Within r2SCAN, a P dopant on a N site (P_{N}) (next to 3 Hf and 3 V) in Ga2V3HfN2 (P3m1) (on 1 of 8 sublattice sites) is found to have a density of states within about 0.4 eV of the Fermi level of 0.621 states/eV per atom. Within rVV10, a Ta dopant on a Pu site (Ta_{Pu}) in cubic Laves phase Ir2Pu (on 1 of 8 sublattice sites) is found to have a density of states within about 0.4 eV of the Fermi level of 2.127 states/eV per atom, a spin polarisation near the Fermi level of 65.44 %, a net spin moment of the cell of 34.07 μB and a largest spin moment on one atom of 4.883 μB. KRbSb2S4 (C2) was studied in HSE06, where its volume equals 32 Å³/atom. Within PBEsol, Au3Ni(110) surface (P4/mmm) (film 4.1 angstroms in thickness) is found to have a density of states within about 0.2 eV of the Fermi level of 1.194 states/eV per atom, a spin polarisation near the Fermi level of -63.76 % and a largest spin moment on one atom of 0.473 μB.